First-principles data

rev-vdW-DF2 run on GeCl₄ on unpassivated, bare Mo(110), coverage 0.89 per nm², reacted: split into Ge (on Mo) and 4 × Cl (on Mo), 4 Ge-Cl bonds opened finished: shortest bond from adsorbate Ge to surface Mo = 2.52 angstrom